First-principles data

compound	case	method	remark	result
CH$_{3}$CH$_{2}$OH adsorbed on Ru(0001) with an O precoverage of 9.8 nm⁻²	1.02 nm² cell	rev-vdW-DF2	this method missed its lab check on clean surfaces	adsorption energy (negative values indicate binding) -1.17 eV; change in adsorption energy relative to the clean surface (positive = weaker binding) -0.33 eV
Si$_{2}$Cl$_{6}$ adsorbed on Ni/Si-terminated NiSi(111) precovered with 1.9 dmap per nm²	1.54 nm² cell, dmap: 1-dimethylamino-2-propoxide	rev-vdW-DF2	this method missed its lab check on clean surfaces; the layer has a lower arrangement that the search missed	adsorption energy (negative values indicate binding) -0.56 eV
MoO$_{2}$Cl$_{2}$/Si(111):F, with each top-layer Si bonded to a single F	coverage 0.87 per nm², intact	ωB97M-V//r2SCAN+rVV10	not checked against measurements; an idealized termination	E$_{ads}$ (negative for stable adsorption) -0.48 eV
H$_{2}$ adsorbed on Rh(211) precovered with 2.2 hfac per nm²	1.78 nm² cell, hfac: hexafluoroacetylacetonate	r2SCAN+rVV10//rev-vdW-DF2	the same calculation in rev-vdW-DF2 missed its lab check on clean surfaces; it may split as it lands; the search may have missed a lower arrangement of the layer; the slab's lower magnetic state isn't used	adsorption energy (negative values indicate binding) -0.49 eV